First-principles data

formula & symmetry & theory & remark & formation energy from the elements [eV/atom] \\
\hline
BaCaZnAs2 & No. 36 & vdW-DF-C09 & doubtful: it includes the strain energy of another functional's geometry & -1.10 \\
Sc3Pd2Al2Ga2 & No. 6 & TPSS & doubtful: it includes the strain energy of another functional's geometry & -0.78 \\